DFT results

According to SOGGA, a film with its surfaces parallel to the (110) planes of VIr8 (~11 Å slab cut parallel to {100} of the cubic parent structure, with Cu occupying the outermost Ir sites) has an E_vac − EF of 4.26 eV.